Simulation summary

According to DFT-HSE06, LaNiGe2Sn in I4mm, #107 has a V/N of 20.5 Å³/atom. At the DD-r²SCANH level, Cs3KAu2AsP in Pm, #6 (under biaxial strain of +2% in the (001) plane) shows a calculated band gap of 1.86 eV. At the HSE06+D3(BJ) level, V2Se3Te in P-6m2 (on the lattice of Mo2Se3Te) shows a lowest zone-centre optic mode frequency (negative when imaginary) of -250.7 cm-1. At the DFT-r2SCAN level, LaBiIn2O6 in Imm2 shows a crystallographic density Dx of 7.963 g/cm3, an average nearest-neighbour interatomic distance of 2.178 Å, a lattice parameter a of 5.784 Å, a cell length b of 8.298 Å, a cell parameter along the c axis of 5.852 Å and an avg. NN distance at the In site (6 neighbors) of 2.160 Å.